Computed values

(010) NiZrHfP surface [P21/m, monoclinic], 3.6 Å film by PET-OMat-S (machine-learned potential) => E_surf 2.03 J m-2
(100) AlMn2Sb surface [P21, monoclinic], 14.8 Å film by DFT-r2SCAN => magnetic moment per atom 1.49 Bohr magnetons per atom
Mo3WSe8 [P-6m2, hexagonal], neutral native Se interstitial, 36-atom cell, from the pure elements by DFT (LDA) (remark: doubtful: it includes the strain energy of another functional's geometry) => defect formation energy 2.02 eV
2H-SnS2 [P-3m1, trigonal], isolated sheet, 2 layers by PBE+D3(BJ) => ionization potential 6.72 eV [lab value: SnS2 (P-3m1): ionisation energy 6.44 eV (single crystal, 300 K, slight surface contamination, possible band bending, XPS)]
HgCdSeTe [R3m], (11-20) surface, 6.8 Å film by PBE+D3 (remark: doubtful: it includes the strain energy of another functional's geometry) => E_surf 0.39 J m-2
GeSiO4 [Cmmm], Bi substituting for Ge, 1 in 4 by SCAN (remark: doubtful: it includes the strain energy of another functional's geometry) => substitution energy E_sub 6.17 eV
HfTiN [Pmn21], (100) surface, 4.7 Å film by DFT-PBEsol => computed energy band gap 0.00 eV
MoWS4, In at the Mo position in a sheet, under +1% of biaxial strain in its plane, 25% In by DFT-PBEsol (remark: doubtful: the moment doesn't fit the electron count, so bands are partly filled on this k-mesh) => net μ_spin per cell 0.604 Bohr magnetons, largest atomic spin magnetic moment 0.117 Bohr magnetons
(110) Cu2AuTi surface [P4/mmm, tetragonal], 6.7 Å film by DFT-PBEsol => WF 4.53 eV
Ge4S2SeTe [Pm, monoclinic], P at the S position (site 2 of 2), 12.5% P by rev-vdW-DF2 => lattice parameter a 4.407 Å, lattice constant b 3.834 Å, c 11.10 Å, average distance from the dopant site to its 3 nearest neighbors 2.447 Å, volume change per atom -0.446 %
Al5As3Sb2 [R3m, rhombohedral] by DFT-PBE => average electron effective mass 0.09 mₑ
Al3Cu3AgPt5 [P2/m, monoclinic], Au at the Pt position (next to 2 Ag, 4 Al, 4 Cu and 2 Pt), 10% Au by DFT-PBEsol => mean density of states in a window of roughly ±0.4 eV centred on EF 0.251 states/eV per atom
MgCdZn2O4 [Amm2] by PET-OMAD-S (machine-learned potential) => volume per atom 13.4 Å³/atom
(110) pyrite-type ZnSe2 surface, 9.0 Å film by DFT (LDA) (remark: doubtful: it includes the strain energy of another functional's geometry) => E_surf 0.55 J m-2
PtHfSi [Pnma, orthorhombic], neutral Pt vacancy, 24-atom cell by DFT-PBE => computed E_LUMO − E_HOMO 0.000 eV
Cs2AgInCl6 double perovskite [Fm-3m] by DFT-PBE => birefringence n∥ − n⊥ relative to the optic axis 0.000
alpha-cristobalite SiO2 [P43212], (001) surface, 7.1 Å film by PET-MAD-S 1.6 (machine-learned potential) => E_surf 2.18 J m-2 [lab value: SiO2 (phase not stated): mean surface energy 0.2577 J/m² (powder, filler surface in air, sum of dispersion and polar components, gravimetric wetting measurement)]
CoRhFe2 [Fm-3m, cubic] by DFT-PBEsol => Debye temperature (elastic) 423.9 K
Zn3CdMg2O6 [P31m, trigonal] by AM05 => computed energy band gap 1.29 eV
Ti2NbCN2 [Immm], (001) surface, 4.6 Å film by DFT-PBEsol => mean density of states in a window of roughly ±0.2 eV centred on EF 0.447 states/eV per atom
(11-20) HfCdO3 surface [R3c, rhombohedral], 11.0 Å film by r²SCANh => ionization potential 7.09 eV
RhNiAs [P4/nmm], (001) surface, 12.2 Å film by DFT-r2SCAN => E_surf 1.60 J m-2
In4BiP3 [I4mm] by DFT-PBEsol => mass per unit volume 6.584 g/cm³, ⟨dNN⟩ 2.730 Å, lattice parameter a 6.432 Å, c 9.280 Å, average distance from Bi to its 4 nearest neighbors 2.987 Å, average distance from P to its 4 nearest neighbors 2.701 Å
Ni2CoSi6 [Immm, orthorhombic], Sb at the Si position (next to 2 Co and 2 Ni), 1 in 24 by DFT-PBEsol => mean density of states in a window of roughly ±0.4 eV centred on EF 0.203 states/eV per atom